Hf(NEt2)4 adsorbed on amorphous SiO2 with 4.1 OH per nm² (coverage 0.34 per nm², reacted: HfC16H41N4 (with H from the surface, on O)) was studied in HSE06-D3//r²SCAN+rVV10 (remark: the same calculation in r2SCAN+rVV10 missed its lab check; one small patch, and a learned potential made the glass; the surface is metastable, as it has a lower form; other products may be lower), where its reactive adsorption energy from the gas (negative if exothermic) equals -2.42 eV.
HexSH adsorbed on hydroxylated monoclinic ZrO2(-111), with 4.5 bridging OH per nm² (coverage 0.75 per nm², reacted: split into C6H13S (on Zr) and H (on O), 1 S-H bond opened) was studied in rev-vdW-DF2//r²SCAN+rVV10 (remark: not checked against measurements; other products may be lower), where its reactive adsorption energy from the gas (negative if exothermic) equals -1.11 eV.